DFT results

At the r2SCAN+rVV10 level, the etch step (*Ge)GeH(OH)2 + HCl(g) → *GeH + GeHCl(OH)2(g) (HCl breaking the last Ge-Ge back bond) on (111) surface of germanium with every outermost atom terminated by a single hydrogen atom (1.25 nm² surface cell) shows a Ge-Cl distance at the transition state (a bond that the reaction forms) of 2.79 Å, a Ge-H distance at the transition state (a bond that the reaction forms) of 1.81 Å, a Cl-H distance at the transition state (a bond that the reaction breaks) of 1.86 Å, a Ge-Ge distance at the transition state (a bond that the reaction breaks) of 2.80 Å and a lower bound on the transition state's imaginary frequency of 582 cm-1.